Computed values

Task: estimate the r2SCAN+rVV10 result for InScSb2 (P63/mmc).
Answer: total magnetic moment per atom 0.0 μ_B/atom

Task: estimate the r2SCAN+rVV10 result for LaBiO2 (R-3m).
Answer: atomic volume 21 A^3/atom